DFT results

- C15 ZrMo$_2$, 10 GPa: PBEsol density of states within about 0.2 eV of the Fermi energy 0.525 states/eV per atom, direction-averaged ω$_p$ 5.358 eV, ρ × λ (directional average) 10.80 10⁻¹⁶ Ω m²